LAK gives Hf1 Pd1 Se4 (P2/m, #10) a near-Fermi-level density of states (DOS, window half-width ≈ 0.2 eV) of 0.122 states/eV per atom.
DFT-PBE predicts that ordered Hg0.5Zn0.5S0.5Se0.5 (P3m1, #156) has a unit-cell edge length a of 4.120 angstrom, a unit-cell edge length c of 27.43 angstrom, a density of 6.210 g cm⁻³ and a ⟨dNN⟩ of 2.484 angstrom.
DFT-PBE predicts that Fe1 Ge1 Lu1 Sn3 (Cmmm, #65) has a heat of formation of -0.15 eV atom⁻¹.
DFT (r2SCAN) predicts that Cs2 Ge1 I6 Pb1 (Fm-3m, #225) has an effective mass of electrons of 0.15 m_e.
WC predicts that cubic PbTiO3 (under 8 GPa pressure) has a hole effective mass (harmonic mean over directions) of 0.394 m_e.
PET-OMat-S+D3(BJ) (machine-learned potential) predicts that Ca2 La1 Li1 O12 Ti4 (I4/mmm, #139) (under 4 GPa pressure) has a V/N of 11.3 Å³ per atom.
PET-OMat-S (machine-learned potential) gives ordered Hf0.4Zr0.6N (C2/m, #12) a min. optical phonon freq. at Γ (imag. as negative) of 101.8 cm-1.
PBE+D3(BJ) gives Mo3 Nb1 S1 Se7 (P3m1, #156) a V/N of 19.7 Å³ per atom.
RPBE gives H3 K1 V1 (Pm-3m, #221) a maximum local spin moment of 2.310 μB.
DFT-PBE predicts that Bi1 Hf2 K1 O6 (Amm2, #38) (initial symmetry: Cm (No. 8)) has a heat of formation of -2.63 eV atom⁻¹.
DFT-PBE gives ordered BaZr0.5Ti0.5O3 (Fm-3m, #225) (remark: without LO-TO splitting) a highest phonon wavenumber at q = 0 (without LO–TO splitting) of 748 cm-1.
DFT-PBE gives Al8 Mn4 Nd1 (I4/mmm, #139) a heat of formation of -0.33 eV atom⁻¹.
PW91 predicts that TiTaNbCo9 (P4mm) (-1% biaxial strain in the (001) plane) has a near-Fermi-level density of states (DOS, window half-width ≈ 0.4 eV) of 1.189 states/eV per atom, an E(ε) − E(0) of 2.993 meV per atom and an average in-plane normal stress (+ tensile, − compressive) of -4.185 GPa.
DFT (r2SCAN) gives Mg2Ga2O5 (P21/m) a calculated lowest direct band-gap energy E_dir of 3.110 eV.
DFT-PBEsol predicts that Hf2 Nb1 O8 Zr1 (P-4m2, #115) ((110) biaxial strain, ε = +1%) has a calculated band-gap energy of 0.00 eV.
rev-vdW-DF2 predicts that S3 Sb1 V1 (P3m1, #156) has a net magnetic moment μ of 0.40 μ_B/atom.
GFN1-xTB (tight binding) gives Ga3Al3NP5 (Pmm2) a min. optical phonon freq. at Γ (imag. as negative) of 62.87 cm-1.
PBE+D3(BJ) predicts that I1 Nb1 Sb1 (P3m1, #156) has a density of 7.468 g cm⁻³, a ⟨dNN⟩ of 2.811 angstrom, a unit-cell edge length a of 3.624 angstrom, a unit-cell edge length c of 6.679 angstrom and a mean bond length between the Sb site and its 3 nearest neighbours of 2.807 angstrom.
DFT-PBEsol gives Pt3 Ru7 (Amm2, #38) (-1.2% uniaxial deformation along [001]) a near-Fermi-level density of states (DOS, window half-width ≈ 0.2 eV) of 1.014 states/eV per atom, an E(ε) − E(0) of 2.858 meV per atom and a σ (uniaxial, tension positive) of -5.478 GPa.
DFT (LDA) gives Cu1 N2 Rb1 Ti1 (P-4m2, #115) an effective mass of electrons of 0.43 m_e.
rev-vdW-DF2 gives In4ISe2S (Cm) (at 2 GPa) a unit-cell edge length a of 10.97 angstrom, a b-axis lattice constant of 7.088 angstrom, a unit-cell edge length c of 7.913 angstrom, a density of 5.941 g cm⁻³, a ⟨dNN⟩ of 2.817 angstrom and a minimum distance from Se to its nearest neighbors of 2.679 angstrom.
DFT-PBEsol predicts that Al3 As1 Bi3 In1 (Cm, #8) ((001) plane strained biaxially by +2.4%, remaining dimensions unchanged) has an E(ε) − E(0) of 10.95 meV per atom and an average in-plane normal stress (+ tensile, − compressive) of 2.257 GPa.
HSE06@PBE predicts that Hf1 Li2 O6 W1 (P4/m, #83) has a calculated band-gap energy of 3.88 eV.
PET-OMAD-S (machine-learned potential) predicts that In2Ga2N3As (Cm) has a Hill-averaged shear modulus GH of 46.97 GPa and a VRH Young's modulus of 122.2 GPa.
PBE+D3(BJ) gives Hg6PAs (P-6m2) (at 2 GPa) a V/N of 21.5 Å³ per atom.
TPSS gives CaPbTe2 (P4/mmm) (+1.6% biaxial strain in the (001) plane) an effective mass of electrons of 0.15 m_e.
DFT-PBE gives SiGe (P1) (at 5 GPa) a V/N of 18.6 Å³ per atom.
PET-OMat-S (machine-learned potential) predicts that N8 Si5 Zr1 (R-3m, #166) has a bulk modulus K of 239 GPa.
DFT-PBE predicts that O6 Sn1 Sr2 Ti1 (I4/m, #87) (+1% uniaxial deformation along [001]) has a V/N of 13.0 Å³ per atom.
DFT-PBE gives Ag1 Au1 Pd1 Sn1 (P3m1, #156) (in the AuCuPdSn lattice) (remark: doubtful) an average Fermi velocity of 7.679 10⁵ m/s.
DFT-PBEsol gives O5 V2 (Cmmm, #65) a near-Fermi-level density of states (DOS, window half-width ≈ 0.2 eV) of 0.177 states/eV per atom.
DFT-PBEsol predicts that TiO2 (anatase) ((001) biaxial strain, ε = -1.2%) has an effective mass of electrons of 0.57 m_e. Experimentally, unstrained TiO2 (anatase, I41/amd) has an electron mass of 1 m_e (smallest effective mass, slightly oxygen-deficient).